DFT results

crystal & space group & functional & remark & result \\
\hline
La6N5S & C2/m & DFT (r2SCAN) & - & closest La–N contact distance 2.51 Å; closest La–S contact distance 2.87 Å \\
BaBiSe3 & C2/m & r2SCAN+rVV10 & elastically unstable & stiffness coefficient c44 13.1 GPa; stiffness coefficient c55 9.9 GPa; stiffness coefficient c66 1.1 GPa; stiffness coefficient c15 -3.8 GPa; stiffness coefficient c25 1.8 GPa; stiffness coefficient c35 5.0 GPa \\
ScPdZn11 & C2/m & DFT (r2SCAN) & - & width of the hyperbolic region 0.00 eV; ⟨ε2^inter⟩ (800–2500 nm) 47 \\
LiCu3MnS4 & P-43m & DFT (r2SCAN) & - & absorption cross section per unit volume of a small sphere in water from 400 to 700 nm 11 μm²/μm³; absorption cross section per unit volume of a small sphere in water from 700 to 1350 nm 16 μm²/μm³ \\
NaCl-type YbSe & - & r2SCAN+rVV10 & - & ratio of bulk modulus to shear modulus 1.30; longitudinal acoustic velocity 3.74 km/s; transverse acoustic velocity 2.31 km/s; mean sound velocity vm 2.54 km/s; θD 262 K; lower limit of lattice thermal conductivity 0.56 W/(m K) \\
BaZnVF7 & P21/c & r2SCAN+U & - & stiffness coefficient c46 -7.2 GPa \\
HfTaMo6 & Amm2 & DFT (r2SCAN) & - & CIELAB lightness 82; a* value -1; CIE b* 1; C* (CIELAB color) 2 \\
rhombohedral CuFeO2 & - & r2SCAN+U & - & ratio of bulk modulus to shear modulus 3.06; longitudinal acoustic velocity 6.48 km/s; transverse acoustic velocity 3.09 km/s; mean sound velocity vm 3.48 km/s; θD 460 K; lower limit of lattice thermal conductivity 1.4 W/(m K) \\
NH4Eu(SO4)2 & P21/c & r2SCAN+rVV10 & - & n(N 2p) per atom summed over filled states 4.2; nitrogen 2p band centre (filled states only, valence band top at zero) -6.51 eV; n(H 1s) per atom summed over filled states 0.4; hydrogen 1s band centre (filled states only, valence band top at zero) -6.72 eV; n(Eu 5d) per atom summed over filled states 1.1; europium 5d band centre (filled states only, valence band top at zero) -4.13 eV \\
La3SeS2 & Immm & r2SCAN+rVV10 & - & normalized first moment of the occupied S 3p projected density of states about EF -4.65 eV \\
ordered Hg0.75Cd0.25Se & I-42m & hybrid DFT (HSE06) & - & calculated band-gap energy 0.23 eV \\
Rb4Br3F & P2/c & r2SCAN+rVV10 & - & energy above the ground-state hull 60 meV per atom; energy of cohesion 3.24 eV per atom; D_calc 3.53 g/cc \\